{"formula": "1T-SiTe2", "case": "Ru incorporated on the Si sublattice (Ru_Si), sublattice concentration 1/9", "xc": "DFT (LDA)", "remark": "doubtful: it includes the strain energy of another functional's geometry", "substitution energy E_sub [eV]": -0.6}
{"formula": "SrPtAl6", "sg": "P4/mmm", "case": "neutral Pt on the Al site (Pt_Al) (5-fold site), 32-site supercell", "xc": "vdW-DF-C09", "DOS within ~0.4 eV of E_F [states/eV per atom]": 0.325}
{"formula": "YTiSi2O7", "sg": "C2", "case": "neutral O vacancy (V_O) (site 2 of 4), 33-site supercell", "xc": "DFT (r2SCAN)", "net magnetic moment of the simulation cell (spin only) [Bohr magnetons]": 3, "maximum local spin moment [Bohr magnetons]": 0.771}
{"formula": "AlSiO3", "sg": "P-31m", "xc": "DFT-PBEsol", "effective mass of electrons [m0]": 1.06}
{"formula": "ordered ScP0.5As0.5", "sg": "R-3m", "case": "neutral Li interstitial defect (Li_i), 28-site supercell", "xc": "AM05", "DOS within ~0.4 eV of E_F [states/eV per atom]": 0.165}
{"formula": "LuF3", "sg": "Pm-3m", "case": "neutral native Lu interstitial (Lu_i), 32-atom supercell, Lu-rich conditions", "xc": "DFT-PBEsol", "E_f [eV]": 4.1}
{"formula": "Ag2ZnSiTe4", "sg": "I-42m", "case": "Sb incorporated on the Si sublattice (Sb_Si), sublattice concentration 1/5", "xc": "DFT-PBEsol", "substitution energy E_sub [eV]": 0.6}
{"formula": "Sn3O4", "sg": "P21/c", "case": "nanosheet, 1L", "xc": "r²SCAN+D3(BJ)", "EA [eV]": 2.4}
{"formula": "TaW4Mo", "sg": "P21/m", "xc": "DFT-PBEsol", "Debye temperature from elastic wave velocities [K]": 373.7}
{"formula": "Sc2Cu2Si3", "sg": "P21/m", "case": "neutral Si vacancy (V_Si) (6-fold site), 28-atom cell, chemical potentials of the pure elements", "xc": "r²SCAN+D3(BJ)", "E_f [eV]": 2.6}
{"formula": "YFePdSi2", "sg": "I-4m2", "case": "(100) surface, 5.9 Å film", "xc": "DFT (r2SCAN)", "remark": "doubtful", "net magnetic moment μ [μB/atom]": 0.5}
{"formula": "CrB-type YSi", "xc": "DFT (r2SCAN)", "volume per atom [Å3/atom]": 22}